Calculated properties

[rev-vdW-DF2] bare InP(110), band of the rock of CH3 bonded to Si (mixed with the antisymmetric Si-C stretch of CH3 bonded to Si; the 3rd highest in wavenumber of 4 such; 2 modes per cell) at the reacting site after the step SiMe3(NMe2) → SiMe3* + NMe2*, 1.5 nm² cell (remark: not checked against measurements; the product may have lower forms): infrared intensity (per cell, field normal to the surface) = 1.1 km/mol
[ωB97M-V/SMD//B3LYP-D4] intermediate in the aqueous oxidation of the Si-H bond of SiH(SiH3)F-H (a cluster model of silicon) by H2O2, 3 further explicit waters, etchant at 1 mol/L, multistep oxidation; at this point: adduct: Si-H Wiberg bond order (bond to the leaving group) = 0.88, intrinsic atomic orbital charge on the central Si = 0.92 e, intrinsic atomic orbital charge on the leaving H = -0.20 e, Si-O Wiberg bond order (new bond) = 0.39
[HSE06 on r²SCAN geometries] indium gallium oxide (amorphous, 1 In per 5 Ga), O atom (neighbours Ga at 1.84 Å (which has 4 O), Ga at 1.88 Å (4 O), In at 2.26 Å (6 O); 3.8 Å from the defect) at an O vacancy holding one H (charge +1; as H on metal; the missing O was bonded to 3 Ga; nearest metals Ga at 1.5 Å, Ga at 1.9 Å, Ga at 3.4 Å, Ga at 3.6 Å and Ga at 3.6 Å) (remark: such values missed their lab check; a learned potential made the glass; includes a lasting rearrangement of the glass; the sign means little, as η is near 1): quadrupole coupling C_Q of ¹⁷O = 4.21 MHz, field-gradient asymmetry η = 0.94
[DFT-HSE06] ZrSiO4 in I41/amd, interstitial Al, in the lowest form on its migration path (remark: not checked against measurements): lowest principal value of the elastic dipole (positive if it expands the crystal) (charge +3, Fermi level at the valence band top) = 6.7 eV, middle principal value of the elastic dipole (positive if it expands the crystal) (charge +3, Fermi level at the valence band top) = 11.3 eV, highest principal value of the elastic dipole (positive if it expands the crystal) (charge +3, Fermi level at the valence band top) = 18.8 eV
[DFT-r2SCAN] CTi in Fm-3m, Sn dissolved, rich limits set by the pure elements or spontaneous vacancies, ignoring other compounds (remark: not checked against measurements): equilibrium activation energy of diffusion as an interstitial, from its most stable site (Ti-rich) = 8.93 eV, equilibrium activation energy of diffusion as an interstitial, from its most stable site (C-rich) = 9.73 eV
[HSE06 on r²SCAN+rVV10 geometries] Br-doped HfS2 (P3̅m1), 5.56% Br_S, 1.7×10²¹ cm⁻³, bulk layered crystal, periodic array of neutral dopants, at the undoped r2SCAN+rVV10 lattice, no spin-orbit coupling (remark: this method missed its lab check): optical effective mass of the electrons = 0.706 m_e, unscreened plasma energy = 1.80 eV
[HSE06 ΔSCF on r²SCAN geometries] amorphous In-Ga-Zn oxide (In:Ga:Zn = 1:4:1), Ga atom (neighbours O at 1.90, 1.90, 1.90 and 2.14 Å; H at 1.68 Å; nearest metal Zn at 2.85 Å; 1.68 Å from the defect) at interstitial H (charge -1; as H on metal; nearest metals Ga at 1.7 Å, Zn at 1.9 Å, Zn at 2.6 Å, Ga at 3.1 Å and Ga at 3.3 Å) (remark: not checked against measurements; a learned potential made the glass; usually not the lowest form at this charge; without the cell's charged background, about 0.2 eV higher per unit of positive charge): core-level Ga 2p binding-energy shift (relative to its element's mean in the defect-free film) = -0.05 eV
[r²SCAN+rVV10] GaN(10-10) surface passivated with one fluorine atom on every top-layer gallium and one hydrogen atom on every top-layer nitrogen, etch step *Ga + *NH2 + HF(g) → *Ga-F + NH3(g) (HF turning NH2 into NH3; once the site has reacted with 1 HF), 0.99 nm² cell (remark: the saddle covers only a later part of the step; so low a frequency is only rough): lower bound on the transition state's imaginary frequency = 178 cm-1
[CCSD(T)//ωB97X-D3(BJ)] the gas-phase ligand exchange SiH3N(CH3)2 + SiF4 → SiH2FN(CH3)2 + SiHF3 (remark: not checked against measurements): reaction enthalpy at 298 K = -11.6 kJ/mol
[DFT-HSE06] HfO4Zr in Pc, Mg-Si pair (MgHf–SiHf), polar orthorhombic phase, Hf and Zr in alternate (001) planes, charge -1, spin 1/2, about C1 symmetry (remark: this charge is never the stable one): net spin on all the Hf atoms = -0.02 electrons, net spin on all the Mg atoms = 0.00 electrons, net spin on all the O atoms = 1.03 electrons, net spin on all the Si atoms = 0.00 electrons, net spin on all the Zr atoms = -0.01 electrons
[r²SCAN on r²SCAN+rVV10 geometries] HfO2(-111) (monoclinic, clean surface), surface O atom (bonded to 2 Hf, and to Co of the adsorbate; 0.1 Å above the adsorbate-free surface's top heavy atom) beside reacted dicobalt hexacarbonyl tert-butylacetylene (rearranged), coverage 0.76 per nm² (remark: other products may be lower; less sure, as electrons probably drifted into a level that the hole pulls down): Bader charge of O (with the core hole, counting its charge) = -0.78 e
[optB88-vdW//rev-vdW-DF2] reaction Rh(C2H4)2(acac)* → Rh(CH3C(O)CHC(CH2)O)(C2H4)2* + H* on Rh(111) precovered with 5.1 C2H5 per nm², 1.57 nm² cell, acac: acetylacetonate (remark: the same calculation in rev-vdW-DF2 missed its lab check on clean surfaces' barriers; the barrier may be too high, as the path starts above the reactants' lowest state): activation barrier from the adsorbed reactant = 1.56 eV, energy of the transition state relative to the gas-phase reactant = 0.59 eV